DFT results

PBE with harmonic transition-state theory and trapping run on hydrogen in rhodium with 2 ppm of palladium at 150°C finished: log₁₀[D_app/(m² s⁻¹)] = -12.08, log10 of the permeability in mol m⁻¹ s⁻¹ Pa^(−1/2) = -15.06
r2SCAN run on tetragonal Ba2YO3F (P4/nmm) finished: shear modulus μ = 37 GPa, tensile modulus = 96 GPa
r2SCAN run on trigonal strontium bromide (SrBr2) (P-3m1) finished: calculated smallest valence-to-conduction band separation at the same k-point = 5.08 eV
Our DFT code (r²SCAN) run on crystal of GaSb with zinc doping of 10^20.37 per cm³, thermally annealed at 400 °C following 700 °C growth at anion share 1 under hydrogen at 10^−1 bar finished: log₁₀(p/cm⁻³) = 20.37, acceptor level measured from the valence-band edge = 0.0106 eV, log₁₀ solid solubility (cm⁻³) = 20.84, supersaturation expressed as a chemical potential difference = -0.375 eV
Our DFT code (PBE) run on Cu3Au/Ru(0001) (ε = −1%, T = 150 °C, p = 100 Pa) finished: lowest energy of exchange with the subsurface layer = 1.50 eV, O + H reaction barrier = 0.79 eV, log10 t_clean (t_clean in seconds) = -0.37
r2SCAN run on (100) triclinic CuPt6S14 surface (P-1) finished: γ_surf = 0.0 J m⁻²
r2SCAN run on trigonal EuMg2N2 (P-3m1) finished: atomic volume = 14 A^3/atom
HSE06 run on orthorhombic YGaGeO5 (Pbam) finished: calculated bandgap energy = 5.3 eV
VASP (mBJ) run on GaInAs2 deformed to −2% strain finished: bimolecular recombination coefficient B = 0.759 10⁻¹⁰ cm³/s, base-10 logarithm of the direct electron Auger coefficient = -29.81 cm⁶/s, energy of the lowest X or L valley above the Γ valley = 0.453 eV
r²SCAN+rVV10 run on orthorhombic BaLaRh2Si2 (Pmma) finished: ρ = 5.97 g cm⁻³, cohesion energy = 5.51 eV per atom, electronic DOS g(EF) = 0.384 per eV per atom
VASP (PBE, rigid bands) run on Br|Ge1Si1|CN with 25×10¹² electrons per cm² finished: electric-field-induced change in Eg = 43 meV, Vg = 1.63 V, capacitance-equivalent SiO₂ thickness = 1.39 nm
PBEsol run on zinc metagermanate ilmenite finished: ρ = 6.23 g cm⁻³